DFT results

Crystal, Symmetry, Case, Functional, Remark, Result
Y2Pt6Al, C2/m, (001) plane strained biaxially by -1.5%, r²SCAN, -, longest distance from Y to its first shell of neighbours 3.759 Å; strain normal to the (001) plane 1.458 %
YGe3, Cmcm, (100) plane strained biaxially by +2%, r²SCAN, -, longest distance from Y to its first shell of neighbours 3.284 Å; strain normal to the (100) plane -1.377 %
YLu2Sc3Pd6, Immm, -1% uniaxial strain along [001], r²SCAN, -, longest distance from Y to its first shell of neighbours 2.953 Å; mean transverse strain 0.354 %
Y6Ag4AlGa, C2/m, +0.8% biaxial strain in the (010) plane, r²SCAN, -, longest distance from Y to its first shell of neighbours 3.727 Å; strain normal to the (010) plane -0.725 %
Y4Co3Zn, Pmm2, (010) plane strained biaxially by +1%, PBEsol, -, longest distance from Y to its first shell of neighbours 3.185 Å; strain normal to the (010) plane -1.155 %
YScN2, C2/m, uniaxially strained by -1.5% along [010], r²SCAN, -, longest distance from Y to its first shell of neighbours 2.426 Å; mean transverse strain 0.295 %
SmYCo, Immm, +0.5% biaxial strain in the (100) plane, PBEsol, doubtful, longest distance from Y to its first shell of neighbours 2.754 Å; strain normal to the (100) plane -0.309 %
YCoNi3Sn6, Cm, (001) plane strained biaxially by -2%, r²SCAN, -, longest distance from Y to its first shell of neighbours 3.746 Å; strain normal to the (001) plane 3.205 %
YIrGe2, Cmcm, at 6 GPa, r²SCAN, -, longest distance from Y to its first shell of neighbours 3.663 Å; change in volume -4.393 %
Y4N2STe2, C2/m, uniaxially strained by +1.6% along [001], HSE06, -, longest distance from Y to its first shell of neighbours 2.339 Å; mean transverse strain -0.423 %
Y4S3O4, Amm2, -, HSE06, -, longest distance from Y to its first shell of neighbours 2.297 Å
La2Y3PdPt, P-1, (001) plane strained biaxially by +0.75%, r²SCAN, -, longest distance from Y to its first shell of neighbours 3.008 Å; strain normal to the (001) plane -0.790 %